First-principles data

Compound, Space group, Case, Theory, Computed minimum direct band gap [eV]
InSc2YN4, Pmm2, "(010) biaxial strain, ε = +1%", SCAN0, 2.793